Calculated properties

BCoO₃ in R3̄c, Cl_O / r2SCAN with HSE06 band edges / emission FWHM at 300 K for hole capture in charge state 0: 0.27 eV